[r²SCAN+U shifted to the HSE06 gap] CeMn2UO8 (space group No. 82): long-wavelength refractive index = 2.61, ε∞ = 6.84, refractive index at 589 nm = 3.11, optical birefringence (λ → ∞) = 0.255, birefringence (λ = 589 nm) = 0.530, direct-transition absorption onset at α = 1 × 10⁴ cm⁻¹ = 1.86 eV
[DFT-r2SCAN] Ba2AgZn6Ga (space group No. 12): Ba 5d partial density of states at the Fermi level per eV per Ba atom = 0.85, Ag 4d partial density of states at the Fermi level per eV per Ag atom = 0.052, Zn 3d partial density of states at the Fermi level per eV per Zn atom = 0.007, Ga 4s partial density of states at the Fermi level per eV per Ga atom = 0.028, Ga 4p partial density of states at the Fermi level per eV per Ga atom = 0.50
[DFT-r2SCAN] LuFe6Ga6 (space group No. 71): number of 4s electrons per gallium atom in filled states = 1.2, occupied Ga 4s band center relative to the Fermi level = -6.71 eV, number of 4p electrons per gallium atom in filled states = 2.3, occupied Ga 4p band center relative to the Fermi level = -3.58 eV
[DFT-r2SCAN] Ag3(O2)F2 (space group No. 12): shortest O–O bond length = 1.36 Å, nearest-neighbour Ag–O distance = 2.32 Å, nearest-neighbour Ag–F distance = 2.44 Å
[r²SCAN shifted to the HSE06 gap + SOC] K2PtC2 (space group No. 164): ordinary-ray index of refraction at a wavelength of 589 nm = 2.06, index of refraction along c at a wavelength of 589 nm = 4.38
[r²SCAN+rVV10] Rb3ScPa2Te6 (space group C2/m): Sc spin moment magnitude (with SOC) = 0.27 μB, Pa spin moment magnitude (with SOC) = 1.28 μB
[DFT-r2SCAN] Ni2Pt4Cu5 (space group P2/m): volume = 13 Å^3/atom
[DFT-r2SCAN] HfZrCSb (space group P63mc): reflectance at 450 nm = 44 %, reflectance at 550 nm = 51 %, reflectance at 633 nm = 59 %, reflectance at 650 nm = 59 %